Calculated properties

Formula, Symmetry, Case, Method, Remark, Result, experimental value
In₄Sb, P3̄m1, -, LDA, -, density of states within about 0.2 eV of the Fermi energy 0.494 states/eV per atom, -
Mn₃Ga, P6₃/mmc, at 6 GPa, rMGGAC, "not the ground state; doubtful: the cells may be in different spin or electronic states, so their differences needn't come from the stated change", net spin moment 1.78 μB per atom, "Mn3Ga (D022, I4/mmm) at ambient pressure: saturation moment per atom = 0.26 μB"
Mg₂PtPd₃, Cmmm, -, PBEsol, -, bulk modulus K 143 GPa, -
Al₂Ga₃N₃As₂, C2, +3% biaxial strain parallel to (001), HSE06, -, atomic volume 15.2 Å³/atom, -
CeNbO₄, C2/c, -, SOGGA, -, largest on-site spin moment 0.775 μB, -
C₆H₈N₂O₂, P2₁/c, -2% biaxial strain parallel to (010), rVV10, -, ΔE vs. the undeformed cell 0.873 meV/atom; mean in-plane normal stress in the tension-positive convention -0.868 GPa, -
ZrSeS, P4̄m2, -, r2SCAN, -, computed energy gap 0.38 eV, "ZrSeS (P-3m1): band gap = 1.46 eV (single crystal, n-type, approximate)"
Rb₂Sc₂Sb₂S, I4/mmm, -, HSE06, doubtful: it includes the strain energy of another functional's geometry, formation energy per atom -1.18 eV atom⁻¹, -